DFT results

compound & functional & remark & result \\
\hline
gas-phase reaction HfF4 + N2H4 → Hf(NH2NH)F3 + HF & r²SCAN-D4//ωB97X-D3(BJ) & the same calculation in ωB97M-V missed its lab check on transition metals' reaction enthalpies & reaction enthalpy at 298 K 63.1 kJ/mol \\
formation of 2 nitrogen adatoms from adsorbed N2 on silicon-terminated tetragonal MoSi2(112) & optB88-vdW//rev-vdW-DF2 & the same calculation in rev-vdW-DF2 missed its lab check; the surface itself rearranges & activation barrier from the adsorbed reactant 1.05 eV; energy of the transition state relative to the gas-phase reactant 0.89 eV \\